Simulation summary

When the Ca$_{2}$Rh$_{3}$Ir$_{3}$B$_{4}$(201) surface [P2/m] is calculated with r2SCAN, the surface energy γ is 2.30 J/m².
When the Nb$_{5}$CoGa$_{2}$(100) surface [I4/mcm] is calculated with r2SCAN, the surface energy γ is 2.25 J/m².
We ran r2SCAN on the Lu$_{2}$Si$_{4}$CN$_{6}$(001) surface [P2$_{1}$/c] and found that its surface energy γ is 2.27 J/m².
When the SmBS$_{3}$(110) surface [Pna2$_{1}$] is calculated with r2SCAN, the surface energy γ is 0.55 J/m².
We ran r2SCAN on the (10-14) surface of Zr19N20 [R3m] and found that its surface energy γ is 1.88 J/m².
When the MgHfAs$_{2}$(10$\bar{1}$4) surface [R$\bar{3}$m] is calculated with PBEsol, the surface energy γ is 0.64 J/m².
When the Pr$_{3}$Sm$_{2}$Ge$_{3}$(001) surface [P4/m] is calculated with r2SCAN, the surface energy γ is 0.94 J/m².
We ran r2SCAN on the MnMoN$_{2}$(0001) surface [P6$_{3}$/mmc] (remark: perhaps lowered by a distortion) and found that its surface energy γ is 2.57 J/m².